[PBEsol] Al3Ga3PAs5 (No. 146): V/N = 22.4 Å3/atom
[PET-OMat-S (machine-learned potential)] Cd8MgSnS2Te4Se4 (No. 10): V/N = 25.5 Å3/atom